| compound | space group | case | theory | remark | result |
|---|---|---|---|---|---|
| Nb2Mo2S3Se5 | Cm | 2D form, 1-layer slab | HSE06+D3(BJ) | doubtful: it includes the strain energy of another functional's geometry | heat of formation -0.81 eV/atom |
| In4GaPAs4 (010) | Cm | 8.4-Å-thick slab | r2SCAN+rVV10 | - | conduction band minimum below the vacuum level 3.90 eV |
| VCo3 | Pm-3m | W_V, substituted fraction x = 1/8 | optB88-vdW | doubtful: it includes the strain energy of another functional's geometry | substitution energy 0.50 eV |
| Mg7ZnO8 | R-3m | In_Mg (site 2 of 4), In doping level: 14.3% | MS1 | doubtful | total spin magnetic moment of the cell 0.220 μB; largest single-site spin moment (m_max) 0.067 μB |
| Y2InN | Cmcm | - | PBEsol | - | lowest zone-centre optic mode frequency (negative when imaginary) 62.84 cm^-1 |
| La4YSe5 | I4/m | - | HSE12s | - | calculated E_gap 0.00 eV |
| Y2SiSe | P4/mmm | - | optB88-vdW | - | density of states N(E) averaged over approximately EF ± 0.4 eV 0.264 states/eV per atom |
| Pd5ZnBi | P4/mmm | - | r2SCAN | - | calculated E_gap 0.00 eV |
| CrFeIr2 | Pmm2 | neutral C_i, cell size N_atoms = 32 | r2SCAN | doubtful | degree of spin polarisation around EF -5.82 %; total spin magnetic moment of the cell 8.238 μB; largest single-site spin moment (m_max) 2.761 μB |
| AuAg4 | I4/mmm | (110) surface, 8.1 Å film | r2SCAN+SOC | - | work function Φ 4.26 eV |
| Cs2CdSnCl6 | Fm-3m | S substituting for Cl, 1 in 18 | r2SCAN+D3(BJ) | - | calculated largest eigenvalue gap in the neighborhood of the Fermi level 1.478 eV; calculated E_gap (HOMO-LUMO) 0.000 eV |
| OsBr4 | Cmmm | - | r2SCAN+rVV10 | - | largest single-site spin moment (m_max) 1.397 μB |
| NiAs-type TiSe | P63/mmc | Mn substituting for Ti, 1 in 18 | LDA | doubtful: it includes the strain energy of another functional's geometry | substitution energy 4.69 eV |
| TaWN2 | Cmc2_1 | - | PBEsol | - | density of states N(E) averaged over approximately EF ± 0.2 eV 0.417 states/eV per atom |
| TaW2S3Se3 | Cm | 2D form, 2-layer | rVV10 | - | density of states N(E) averaged over approximately EF ± 0.2 eV 0.371 states/eV per atom |
| Zr2PtSi2 | P4/mbm | - | r2SCAN | - | lattice parameter a 6.382 Å; unit-cell parameter c 4.128 Å; ρ 8.567 g cm⁻³; ⟨dNN⟩ 2.537 Å; smallest interatomic separation 2.359 Å |
| Fe6CoPtNi4 | Cm | neutral Pt_Ni (site 3 of 4), 36-atom cell, chemical potentials of the pure elements | PBEsol | - | E_form -0.30 eV |
| TaO | Pm-3m | Sb_Ta, substituted fraction x = 1/12 | r2SCAN | - | lattice parameter a 4.246 Å; avg. dopant–NN distance (4 neighbors) 2.287 Å; relative change in volume per atom 2.654 % |
| KScSe2 (11-20) | R3m | 5.9-Å-thick slab | HSE12s | - | conduction band minimum below the vacuum level 2.44 eV |
| Ag2Cu2Al3 | R3m | neutral Cu vacancy (next to 6 Al and 6 Cu), 28-atom cell | PBEsol | - | density of states N(E) averaged over approximately EF ± 0.4 eV 0.293 states/eV per atom |
| Zr5Ru4Cu | P4/mmm | - | PBEsol | - | lowest zone-centre optic mode frequency (negative when imaginary) 53.37 cm^-1 |
| Cd4MnSe4Te | I-4 | neutral Se vacancy, 30-atom cell | vdW-DF2 | - | calculated largest eigenvalue gap in the neighborhood of the Fermi level 0.762 eV; calculated E_gap (HOMO-LUMO) 0.762 eV |
| NaO (110) | Cmce | 6.4-Å-thick slab | HSE06 | - | conduction band minimum below the vacuum level 0.98 eV |
| Sc4CoCu3 (110) | P4/mmm | 8.9-Å-thick slab | r2SCAN | doubtful | density of states N(E) averaged over approximately EF ± 0.2 eV 0.743 states/eV per atom |